Computed values

compound & space group & method & result \\
\hline
CsGaSbH & #156 & r2SCAN+rVV10 shifted to the HSE06 gap & refractive index at long wavelengths 2.82; electronic permittivity 7.96; refractive index at 589 nm 2.98; birefringence at long wavelengths 0.676; birefringence at 589 nm 0.631; onset of direct absorption at 1 per μm 1.37 eV \\
LaBi3Fe4O12 & #6 & r2SCAN+U shifted to the HSE06 gap & refractive index at long wavelengths 2.50; electronic permittivity 6.24; refractive index at 589 nm 2.64; birefringence at long wavelengths 0.034; birefringence at 589 nm 0.039; Abbe number 13 \\
ScVO4 & #63 & r2SCAN shifted to the HSE06 gap & refractive index at long wavelengths 2.05; electronic permittivity 4.19; refractive index at 589 nm 2.10; birefringence at long wavelengths 0.084; birefringence at 589 nm 0.083; Abbe number 25 \\
Bi2O2S & #139 & r2SCAN shifted to the HSE06 gap & refractive index at long wavelengths 3.01; electronic permittivity 9.08; refractive index at 589 nm 3.39; birefringence at long wavelengths 0.248; birefringence at 589 nm 0.430; onset of direct absorption at 1 per μm 2.49 eV \\